First-principles data

RaPb2C2O6F2 (space group R-3m, No. 166)
functional: r2SCAN+rVV10 shifted to the HSE06 gap
ordinary-ray index of refraction at a wavelength of 589 nm: 2.01
refractive index along the c axis at 589 nm: 1.82

C14H17N3 (space group P-1, No. 2)
functional: r2SCAN+rVV10 shifted to the HSE06 gap
refractive index at 589 nm for light polarized at 41° to b: 1.52
principal refractive index at 589 nm (39° from a): 1.85
index of refraction at 589 nm for light polarized 35° from the c-axis: 2.10

CaSiSe3 (space group P21/c)
functional: r2SCAN+rVV10 shifted to the HSE06 gap
principal refractive index at 589 nm (13° from a): 2.42
refractive index nb at 589 nm: 2.42
index of refraction at 589 nm for light polarized 37° from the c-axis: 2.51

C10H17ON (space group P1, No. 1)
functional: r2SCAN+rVV10 shifted to the HSE06 gap
principal refractive index at 589 nm (46° from a): 1.57
refractive index at 589 nm for light polarized at 54° to b: 1.58
index of refraction at 589 nm for light polarized 43° from the c-axis: 1.67

C7H12O4 (space group C2, No. 5)
functional: r2SCAN+rVV10 shifted to the HSE06 gap
principal refractive index at 589 nm (34° from a): 1.55
index of refraction at 589 nm for light polarized 18° from the c-axis: 1.57
refractive index nb at 589 nm: 1.59

SmYGeBr2 (space group P3m1)
functional: r2SCAN+rVV10 shifted to the HSE06 gap
ordinary-ray index of refraction at a wavelength of 589 nm: 1.98
refractive index along the c axis at 589 nm: 3.19

Hg2BrF (space group Cm, No. 8)
functional: r2SCAN+rVV10 shifted to the HSE06 gap
refractive index nb at 589 nm: 2.13
index of refraction at 589 nm for light polarized 13° from the c-axis: 2.16
principal refractive index at 589 nm (27° from a): 2.79

Sn2IrRhNb2 (space group Pm, No. 6)
functional: r2SCAN shifted to the HSE06 gap
index of refraction at 589 nm for light polarized 20° from the c-axis: 6.06
refractive index nb at 589 nm: 6.07
principal refractive index at 589 nm (30° from a): 6.08

HgAgNa2F8 (space group P-1, No. 2)
functional: r2SCAN shifted to the HSE06 gap
refractive index at 589 nm for light polarized at 47° to b: 1.47
principal refractive index at 589 nm (45° from a): 1.91
refractive index at 589 nm for light polarized at 43° to b: 2.00

InBa11As9 (space group Iba2, No. 45)
functional: r2SCAN+rVV10 shifted to the HSE06 gap
refractive index along the a axis at 589 nm: 4.09
refractive index nb at 589 nm: 4.02
refractive index along the c axis at 589 nm: 3.65

Ba7Pd(BO3)6 (space group R-3)
functional: r2SCAN shifted to the HSE06 gap
ordinary-ray index of refraction at a wavelength of 589 nm: 2.02
refractive index along the c axis at 589 nm: 2.07

NiPb2Rb3F9 (space group P-3m1, No. 164)
functional: r2SCAN+U shifted to the HSE06 gap
ordinary-ray index of refraction at a wavelength of 589 nm: 1.64
refractive index along the c axis at 589 nm: 1.65